Calculated properties

| Formula | System | Functional | Remark | Result |
|---|---|---|---|---|
| H-transfer step from adsorbed CH₂CCCCH to the Mo(110) surface, CH₂CCCCH* → CHCCCCH* + H* | - | RPBE//rev-vdW-DF2 | not checked against measurements | reaction energy relative to isolated adsorbed species, without coadsorbate interactions -0.34 eV |
| a-Al₂O₃ with F at an areal density of 7.2 × 10¹⁴ cm⁻² | etch step *AlF + HF(g) → *AlF-F + H (on 1 O) (HF splitting its H-F bond), at a site with one Al that starts bonded to F at 1.78, O at 1.80, O at 1.88, O at 1.88 and O at 1.88 Å, 1.11 nm² cell | r²SCAN+rVV10 | not checked against measurements; a surface atom is also pulled from its site; one patch of a glass that a learned potential made; one site of one small amorphous model; the surface is metastable, as it has a lower form | energy change on forming the product from the separated reactants -1.40 eV |
| Pt(111) (clean surface) | reaction HfCl4 → HfCl3* + Cl* at a full inhibitor layer of acetic acid (bound by AcOH → C2H3O2* + ½ H2; 7.2 per nm²), A = 1.67 nm² per cell | optB88-vdW//r²SCAN+rVV10 | not checked against measurements; includes a rearrangement of the surface; the inhibitors move aside, over an unknown barrier | reaction energy to the adsorbed products, relative to the separated reactants -1.69 eV |
| Mo native oxide, modeled as a-MoO₃ with 4.1 OH/nm² | reaction O-H* + Ru(EtCp)(NC4H4) → O-Ru(NC4H4)* + EtCpH (Ru(EtCp)(NC4H4) = (ethylcyclopentadienyl)(pyrrolyl)ruthenium), A = 1.46 nm² per cell | HSE06-D3(BJ)//r²SCAN+rVV10 | not checked against measurements; one patch of a glass that a learned potential made | reaction energy to the adsorbed products, relative to the separated reactants -0.10 eV; net reaction energy with reactants and products at infinite separation 1.02 eV; byproduct desorption energy, E_des 1.12 eV |
| CH₃CH(CH₂)CH₃ transfer from adsorbed Al(CH₃CH(CH₂)CH₃)F to the Al/Rh-terminated RhAl(110) surface leaving adsorbed AlF | - | rev-vdW-DF2 | this method puts whole depositions too far uphill | reaction energy relative to isolated adsorbed species, without coadsorbate interactions 0.12 eV |
| H-transfer step from adsorbed CNH to the Co(0001) surface, CNH* → CN* + H* | - | RPBE//rev-vdW-DF2 | not checked against measurements | reaction energy relative to isolated adsorbed species, without coadsorbate interactions -0.18 eV |
| the reaction Br2* → 2 Br* on Si-terminated tetragonal MoSi2(112) | - | RPBE//rev-vdW-DF2 | not checked against measurements | reaction energy relative to isolated adsorbed species, without coadsorbate interactions -2.55 eV |
| methylated amorphous SiO₂ as a model for SiOCH, with 2.8 Si–CH₃ nm⁻² and 1.4 OH nm⁻² | reaction OH* + Si(nBu)(OH)3 → C4H11O3Si* + H2O (Si(nBu)(OH)3 = butyltrihydroxysilane), A = 1.45 nm² per cell | HSE06-D3(BJ)//r²SCAN+rVV10 | not checked against measurements; one patch of a glass that a learned potential made; the slab may have a lower form | reaction energy to the adsorbed products, relative to the separated reactants -1.03 eV; net reaction energy with reactants and products at infinite separation -0.75 eV; byproduct desorption energy, E_des 0.28 eV |
| CHCHCHCCCHO* + O* -> CHCHCHCCCO* + OH* on Ru (101̄1) | - | rev-vdW-DF2 | not checked against measurements | reaction energy relative to isolated adsorbed species, without coadsorbate interactions 0.73 eV |
| loss of one H atom from adsorbed (CH₃)₃CNH to the surface, forming (CH₃)₃CN* and H*, on Si-terminated Mo₅Si₃(110) | - | RPBE//rev-vdW-DF2 | not checked against measurements | reaction energy relative to isolated adsorbed species, without coadsorbate interactions -0.08 eV |
| reaction TiCpCl3* + Al* → TiCpCl2* + AlCl* on Al-terminated γ-TiAl(110) | - | r²SCAN+rVV10//rev-vdW-DF2 | this method puts whole depositions too far uphill; the energy of spin polarization is rev-vdW-DF2's; the slab's lower magnetic state isn't used | reaction energy relative to isolated adsorbed species, without coadsorbate interactions -1.91 eV |
| migration of the cyclic ligand from Ir(cyclo[CH₂CH₂CHCHCH₂CHCHCH])* onto the Al/Ir-terminated IrAl(110) surface, leaving a bare Ir adatom | - | rev-vdW-DF2 | this method puts whole depositions too far uphill | reaction energy relative to isolated adsorbed species, without coadsorbate interactions 1.15 eV |
| CH₂CCHC* + O* -> CHCCHC* + OH* on Rh (111) | - | optB88-vdW//rev-vdW-DF2 | not checked against measurements | reaction energy relative to isolated adsorbed species, without coadsorbate interactions 0.38 eV |
| reaction Ta((CH3)3CN)(N(CH3)2)2* → Ta((CH3)3CN)(N(CH3)2)* + N(CH3)2* on Al-terminated Al3Ta(110) | - | rev-vdW-DF2 | this method puts whole depositions too far uphill | reaction energy relative to isolated adsorbed species, without coadsorbate interactions -0.33 eV |
| the reaction cyclo[CH2CH2CH2CH2CH2CH2]* → cyclo[CH2CH2CH2CH2CH2CH]* + H* on Si-terminated TiSi(210) (axes b < c < a) | - | rev-vdW-DF2 | not checked against measurements | reaction energy relative to isolated adsorbed species, without coadsorbate interactions 0.41 eV |
| loss of one H atom from adsorbed C₂H₅ to the Co/Si-terminated CoSi(100) surface, leaving CH₃CH* and H* | - | r²SCAN+rVV10//rev-vdW-DF2 | not checked against measurements; the slab's lower magnetic state isn't used | reaction energy relative to isolated adsorbed species, without coadsorbate interactions 0.25 eV |
| the reaction CO* → C* + O* on Si-terminated tetragonal WSi2(112) | - | rev-vdW-DF2 | not checked against measurements; the surface itself rearranges | reaction energy relative to isolated adsorbed species, without coadsorbate interactions -0.71 eV |
| W(110) (clean surface) | reaction SiH2I2 → SiH2I* + I* at a full inhibitor layer of butanethiol (bound by BuSH → C4H9* + S* + ½ H2; 2.7 per nm²), A = 1.48 nm² per cell | optB88-vdW//r²SCAN+rVV10 | not checked against measurements; other bonds change too; the inhibitors move aside, over an unknown barrier | reaction energy to the adsorbed products, relative to the separated reactants -2.85 eV |
| ScHCl₂* + H* -> ScCl₂* + H₂* on Al/Sc-terminated Al₃Sc (111) | - | RPBE//rev-vdW-DF2 | this method puts whole depositions too far uphill | reaction energy relative to isolated adsorbed species, without coadsorbate interactions 0.36 eV |
| loss of one H atom from adsorbed CH₂CHC to the surface, forming CHCHC* and H*, on Al-terminated RuAl(100) | - | rev-vdW-DF2 | not checked against measurements | reaction energy relative to isolated adsorbed species, without coadsorbate interactions 0.40 eV |
| amorphous Si3N4 with 4.3 NH2 and 4.3 NH per nm² | reaction N-H* + MoCl5 → N-MoCl4* + HCl at a full inhibitor layer of 1,2-ethanedithiol (bound by ethanedithiol + NH2* → C2H5S2* + NH3; 3.4 per nm²), less one molecule per cell,, 1.16 nm² cell | optB88-vdW//r²SCAN+rVV10 | not checked against measurements; its edge-sharing tetrahedra may be unusually reactive; one patch of a glass that a learned potential made; the reference layer relaxed to a lower form; the slab has a lower form | reaction energy to the adsorbed products, relative to the separated reactants -0.52 eV |
| the reaction Al(CH3CH(CH2)CH3)* → Al* + CH3CH(CH2)CH3* on Al/Ni-terminated NiAl(110) | - | r²SCAN+rVV10//rev-vdW-DF2 | this method puts whole depositions too far uphill | reaction energy relative to isolated adsorbed species, without coadsorbate interactions 1.39 eV |
| TiSi₂(131) surface step SiH₂Br(ad) → SiH₂(ad) + Br(ad) (Strukturbericht C54, Si/Ti-terminated, cell edges a < b < c) | - | rev-vdW-DF2 | not checked against measurements | reaction energy relative to isolated adsorbed species, without coadsorbate interactions -0.85 eV |
| hydroxylated rutile SnO₂(110) at terminal and bridging OH coverages of 4.7 and 4.7 per nm² | reaction O-H* + InEt3 → O-InEt2* + C2H6 (first ligand exchange), A = 1.29 nm² per surface cell | r²SCAN+rVV10 | not checked against measurements; sensitive to the slab's thickness | E_rxn at the most stable site found (separated products vs. separated reactants) -2.38 eV |
| reaction Mo((CH3)3CN)(NH)* → Mo((CH3)3CN)* + NH* on Mo/N-terminated β-Mo2N(001) | - | optB88-vdW//rev-vdW-DF2 | this method puts whole depositions too far uphill; the program warned about an electronic state | reaction energy relative to isolated adsorbed species, without coadsorbate interactions 0.89 eV |
| phosphosilicate glass (PSG) with P:Si = 1:8 (Si₃₂P₄O₇₄ model) | reaction P-O + HF → P-F + H-O of one molecule with one P-O bond, for one 1.56 Å bond taken as typical, with O (linking 1 P and 1 Si at 143°) displaced from the attacked P (4-fold coordinated by O) | PBE0-D3(BJ) on r²SCAN+rVV10 geometries | the same calculation in r2SCAN+rVV10 missed its lab check on reaction energies; the glass is a bond-switching model | reaction energy ΔE referenced to the isolated molecule and the bare glass, negative if favorable -0.04 eV |
| the reaction Rh(CH2CHCH2)(CO)* → Rh(CH2CHCH2)* + CO* on Si-terminated MnP-type RhSi(011) (axes b < a < c) | - | r²SCAN+rVV10//rev-vdW-DF2 | this method puts whole depositions too far uphill | reaction energy relative to isolated adsorbed species, without coadsorbate interactions 0.49 eV |
| the reaction Ti(NH)Br2* → Ti(HBr)NBr* on N/Ti-terminated TiN(100) | - | RPBE//rev-vdW-DF2 | this method puts whole depositions too far uphill | reaction energy relative to isolated adsorbed species, without coadsorbate interactions 2.67 eV |
| a-Ta₂O₅ with an OH site density of 4.7 sites/nm² | reaction [C5H7O2]* + Hf(NMe2)4 → NMe2* + [C5H7O2]Hf(NMe2)3* (Hf(NMe2)4 = tetrakis(dimethylamido)hafnium) at a full inhibitor layer of acetylacetone (enol) (bound by Hacac + OH* → C5H7O2* + H2O; 3.1 per nm²), less one molecule per cell,, A = 1.27 nm² per cell | optB88-vdW//r²SCAN+rVV10 | not checked against measurements; one patch of a glass that a learned potential made; other bonds change too; the slab has a lower form | reaction energy to the adsorbed products, relative to the separated reactants -2.28 eV |
| loss of one H atom from adsorbed CH₃CH(CH₃)NCH to the Al/Co-terminated CoAl(110) surface, leaving CH₃CH(CH₂)NCH* and H* | - | RPBE//rev-vdW-DF2 | not checked against measurements | reaction energy relative to isolated adsorbed species, without coadsorbate interactions 0.22 eV |
| Cl/Si(001)-(2×1) | reaction SiH4(g) + Cl* → SiH3* + HCl(g) (exchange with a surface group; the two bonds swap partners) at a surface Si atom, A = 2.36 nm² per surface cell | HSE06-D3(BJ)//r²SCAN+rVV10 | not checked against measurements; other bonds change too | net reaction energy including product desorption, from separated reactants to separated products 0.46 eV; energy of the adsorbed products relative to the separated reactants, before desorption 0.57 eV |
| elementary step *ZnCl → *Zn + *Cl on Ni(111) | - | r²SCAN+rVV10//rev-vdW-DF2 | this method puts whole depositions too far uphill | reaction energy relative to isolated adsorbed species, without coadsorbate interactions -0.25 eV |